Simulation summary

Within r²SCAN, ScHf3 (Pmmn) is found to have a ⟨ε2^inter⟩ (800–2500 nm) of 32.
Within r²SCAN, Y2RhGe3 (Pmm2) is found to have a reflectance at a wavelength of 450 nm of 47 %, a reflectance at a wavelength of 550 nm of 53 %, a reflectance at a wavelength of 633 nm of 53 % and a reflectance at a wavelength of 650 nm of 53 %.
Na3TlAt4 (Cmmm) was studied in r2SCAN+rVV10, where its electron effective mass m* equals 0.44 m0.
Within r²SCAN, CaMnCoGe2 (I-4m2) is found to have a Ca 3d partial density of states at the Fermi level per eV per Ca atom of 0.14, a Mn 3d partial density of states at the Fermi level per eV per Mn atom of 0.34, a Co 3d partial density of states at the Fermi level per eV per Co atom of 0.64, a Ge 4s partial density of states at the Fermi level per eV per Ge atom of 0.019 and a Ge 4p partial density of states at the Fermi level per eV per Ge atom of 0.18.
EuCuTeO6 (P-31c) was studied in r²SCAN, where its distance between the nearest tellurium and oxygen atoms equals 1.92 Å, its distance between the nearest copper and oxygen atoms equals 1.98 Å and its distance between the nearest europium and oxygen atoms equals 2.36 Å.
Within r2SCAN+rVV10, PtAsTe4 (C2/m) is found to have a number of electrons in occupied 5d states per Pt atom of 8.8, an occupied Pt 5d band centre relative to EF of -4.19 eV, a number of electrons in occupied 4s states per As atom of 1.9, an occupied As 4s band centre relative to EF of -10.98 eV, a number of electrons in occupied 4p states per As atom of 3.2 and an occupied As 4p band centre relative to EF of -4.29 eV.
Within r²SCAN, Y6PN2S2 (C2/m) is found to have a formation energy from the elements of -1.8 eV/atom.
C6H10N4O4 (P-1) was studied in r2SCAN+rVV10 shifted to the HSE06 gap, where its index of refraction at 32° to the b-axis for a wavelength of 589 nm equals 1.45, its refractive index at 589 nm at 45° to the c axis equals 1.71 and its refractive index n at 40° from [100] (λ = 589 nm) equals 1.79.
langasite-type calcium niobium gallium silicate was studied in r²SCAN, where its shear modulus G equals 39.5 GPa, its E-modulus equals 106 GPa, its Poisson's ratio (μ) equals 0.34, its crystal density equals 4.13 g/cm^3, its hydrostatic bulk modulus equals 109 GPa and its universal elastic anisotropy index equals 0.42. When it is measured, the density is 4.15 g/cm³ (langasite type, single crystal, 298 K).
BaMgO2 (P3121) was studied in r²SCAN, where its electron effective mass m* equals 0.47 m0.
DyTmO2(CN2) (P3m1) was studied in HSE (remark: 4f levels left out), where its calculated band-gap energy equals 5.2 eV.
C8H8Br2O (P21) was studied in r2SCAN+rVV10, where its average QTAIM atomic volume of C equals 9.6 Å³, its average QTAIM atomic volume of H equals 6.1 Å³, its average QTAIM atomic volume of O equals 15.3 Å³ and its average QTAIM atomic volume of Br equals 34.3 Å³.
Within r²SCAN, Ba2TaOS3 (Immm) is found to have an average QTAIM atomic volume of Ba of 25.2 Å³, an average QTAIM atomic volume of Ta of 12.1 Å³, an average QTAIM atomic volume of O of 14.2 Å³ and an average QTAIM atomic volume of S of 28.1 Å³.
Na3U3NpN8 (R-3m) was studied in r²SCAN, where its formation energy from the elements equals -1.2 eV/atom.
Within GW (G₀W₀@r2SCAN), SrZn2O3 (Immm) is found to have a quasiparticle residue at the top of the valence band of 0.77 and a Z_CBM of 0.83.
La2Au4SnSb (P-3m1) was studied in r²SCAN, where its reflectance at a wavelength of 450 nm equals 47 %, its reflectance at a wavelength of 550 nm equals 48 %, its reflectance at a wavelength of 633 nm equals 57 % and its reflectance at a wavelength of 650 nm equals 58 %.